First-principles data

Compound; Case; Theory; Remark; Minimum bond distance r_min(Zr–O) [Å]; Distance from Zr to its farthest bonded O neighbor [Å]; Substrate–adsorbate bond distance d(Zr–N) [Å]
bare monoclinic ZrO2(-111); "surface Zr atom (bonded to 6 O, and to N of the adsorbate; 0.8 Å below the adsorbate-free surface's top heavy atom) beside the adsorbed product of the step SiMe3(NMe2) → SiMe3* + NMe2*, coverage 0.75 per nm²"; r2SCAN+rVV10; the product may have lower forms; 2.10; 2.23; 2.57